{"formula": "elemental silicon (Si)", "sg": "#227", "case": "substitutional B on the Si site at a perfect screw dislocation, Burgers vector 1/2⟨110⟩, line along ⟨110⟩, core structure: glide set, reconstructed with a double period, one defect per 15.4 Å of line", "xc": "DFT-r2SCAN", "distance from B to its nearest atom (in the bulk, charge -1) [Å]": 2.08, "Löwdin charge of B (in the bulk, charge -1) [e]": -0.76}
{"formula": "carborundum (SiC)", "sg": "#186", "case": "B substituting for C at the 30° C-core basal Shockley partial, 4H polytype, Burgers vector 1/3⟨1-100⟩, line along ⟨11-20⟩, glide plane (0001), core structure: glide set, with its core atoms paired along the line, one defect per 12.3 Å of line", "xc": "DFT-r2SCAN", "distance from B to its nearest atom (in the bulk, charge -1) [Å]": 1.91, "Löwdin charge of B (in the bulk, charge -1) [e]": -1.15}
{"formula": "germanium (Ge)", "sg": "#227", "case": "B dopant at an Ge lattice site, 1/2⟨110⟩{001} Lomer edge dislocation,, Burgers vector 1/2⟨110⟩, line along ⟨110⟩, glide plane (001), core structure: 5/7 ring, one defect per 16.1 Å of line", "xc": "DFT-r2SCAN", "remark": "the crystal between the cell's cores is strongly sheared", "distance from B to its nearest atom (in the bulk, charge -1) [Å]": 2.15, "Löwdin charge of B (in the bulk, charge -1) [e]": -0.58}